Computed values

r2SCAN+rVV10 gives a regular Hf-O bond near the interface of HfO2 on Ge(001) (1.8 Å into the amorphous HfO2 from interface 1, the upper (001) face of Ge against HfO2, total charge 0, reaction: among the atoms of Hf-O + H2O, a step that breaks Ge-Ge, O-Hf, O-Hf, Hf-O and O-H and forms Ge-O, Hf-O, Hf-O and O-H) (remark: one path at one site in one model; a more direct path may be much lower; an end point may not be fully relaxed; the path dips below its start; not checked against measurements) an ETS − EIS of 1.56 eV.
r²SCAN predicts that N4Si3 (P31c, #159) (α-Si3N4-type structure, in tension along [2-1-10], other stresses relaxed) has a strain perpendicular to both the pulling direction and [01-10] at 15% axial extension of -1.9 %, a strain perpendicular to both the pulling direction and [01-10] at 17.5% axial extension of -2.0 %, a strain perpendicular to both the pulling direction and [01-10] at 18.4% axial extension of -2.0 %, a strain perpendicular to both the pulling direction and [01-10] at 18.8% axial extension of -1.9 % and a strain perpendicular to both the pulling direction and [01-10] at 19.1% axial extension of -1.9 %.